According to LDA, CaLaPb6 (Fm-3m) (remark: doubtful) has a mixing energy relative to LaPb₃ and CaPb₃ in the Pm-3m structure of 4.833 meV per atom.